* CoPt9Sn2 [P4/mmm, #123]: r²SCAN sizes of spin moments (with spin-orbit coupling, Co) 2.43 μB
* SrYAuS3 [P21/m]: r²SCAN energy of formation -1.79 eV/atom
* ScRuAl [Pnma, #62]: r²SCAN mean Bader charge (Sc) 1.54 e, mean Bader charge (Ru) -3.02 e, mean Bader charge (Al) 1.48 e
* Co3Al [Cmcm, #63]: r²SCAN shear modulus 105 GPa, Young's modulus 263 GPa, Poisson ratio 0.25, density 7.44 g/cm³, hydrostatic bulk modulus 178 GPa, universal anisotropy index 1.1
* PdPtAl2 [P21, #4]: r²SCAN shear modulus 81.4 GPa, Young's modulus 213 GPa, Poisson ratio 0.31, density 10.2 g/cm³, hydrostatic bulk modulus 185 GPa, universal anisotropy index 0.02
* HfZrMnRu [P4mm]: r²SCAN energy of formation -0.38 eV/atom
* Y2Au3Zn9 [Cmcm]: r²SCAN states at the Fermi level 0.43 per eV per atom
* RbCdGeP2 [P-1]: r2SCAN+rVV10 energy above hull 0.0 meV/atom, cohesive energy 3.02 eV/atom, density 4.32 g/cm³
* Ba2PdZnAl6 [R-3m, #166]: r²SCAN field gradient Vzz (Ba) -10.6 ×10²¹ V/m², field gradient's asymmetry (Ba) 0.00, quadrupole coupling size (Ba) 60.3 MHz, highest NQR line (Ba) 30.2 MHz, field gradient Vzz (Pd) 0.44 ×10²¹ V/m², field gradient's asymmetry (Pd) 0.00
* thortveitite (Sc2Si2O7) [C2/m]: r²SCAN mean Bader basin volume (Sc) 8.8 Å³, mean Bader basin volume (Si) 2.7 Å³, mean Bader basin volume (O) 14.8 Å³
* LiCa2Al [Fm-3m]: r²SCAN energy of formation -0.17 eV/atom
* La3MgIr2 [Ibam, #72]: r²SCAN mean Bader charge (La) 1.27 e, mean Bader charge (Mg) 1.08 e, mean Bader charge (Ir) -2.45 e
* ScPdSi2 [Cmcm, #63]: r²SCAN mean Bader charge (Sc) 1.59 e, mean Bader charge (Pd) -1.34 e, mean Bader charge (Si) -0.13 e
* ScTaPt4 [C2/m, #12]: r²SCAN computed band gap 0.00 eV
* C14H18N2O5 [P-1]: r2SCAN+rVV10 distance to the next valence band 0.00 eV
* Fr2In2As2O [C2/m, #12]: r2SCAN+rVV10 computed band gap 1.17 eV
* Y2Cu3Si [Fmmm, #69]: r²SCAN energy of formation -0.45 eV/atom
* CeMgSn [Pnma, #62]: r²SCAN mean Bader charge (Ce) 1.19 e, mean Bader charge (Mg) 1.37 e, mean Bader charge (Sn) -2.56 e
* ordered Rb1.5Na0.5RuO4 [P-3m1, #164]: r²SCAN distance to the next valence band of its spin 0.00 eV
* SrLaAuSe3 [Pnma, #62]: r2SCAN+rVV10 computed band gap 1.62 eV
* PbAlRuO6 [P-31c, #163]: r2SCAN shifted to the HSE06 gap refractive index at long wavelengths 2.70, electronic permittivity 7.30, refractive index at 589 nm 3.50, birefringence at long wavelengths 0.107, birefringence at 589 nm 0.113, onset of direct absorption at 1 per μm 2.03 eV
* K3CoRh2Se6 [C2/m, #12]: r²SCAN mean electron mass 0.43 m_e
* NaMg4Os2H13 [P63/mmc, #194]: r²SCAN electron mass (in the ab plane) 0.94 m_e, electron mass (along c) 0.96 m_e
* La2In3Ga [Fmmm]: r²SCAN states at the Fermi level 0.46 per eV per atom